Computed values

At the r²SCAN level, a neutral N-site vacancy ($\mathrm{V_{N}}$) in TiScN$_2$ in #227 (N-rich regime) shows an energy of formation of 3.86 eV.

At the r²SCAN level, Ni2HfGa in P63/mmc (elements: metals) shows a lowest antisite pair formation energy of 1.40 eV.

At the QSGW with the vertex level, PdSr$_2$Se in #166 shows a fundamental gap from vertex-corrected quasiparticle self-consistent GW of 1.65 eV and a minimum vertical gap E$_g$,dir at the vertex-corrected QSGW level of 1.65 eV.

At the r²SCAN level, Zr$_2$ZnN$_2$Se$_2$ in #160 shows an E$_{form}$ of -1.49 eV per atom.

At the r²SCAN level, Pt$_5$Ba$_6$Te$_{11}$ in #12 shows a volumetric mass density of 7.05 g/cm^3, an energy above the convex hull of competing phases of 61 meV/atom, a cohesive energy of 4.25 eV per atom and a D(E$_F$) of 0.28 per eV per atom.

At the r²SCAN level, AlFe$_2$B$_2$ in #55 shows an E$_{form}$ of -0.32 eV per atom.

At the r2SCAN+rVV10 level, the LaPbS(102) surface in #129 (remark: perhaps lowered by a distortion) shows a surface energy σ of 0.67 J m⁻².

According to r2SCAN+rVV10, SnIn$_3$Te$_3$I$_2$ in #156 has a volumetric mass density of 5.43 g/cm^3, an energy above the convex hull of competing phases of 7 meV/atom and a cohesive energy of 2.89 eV per atom.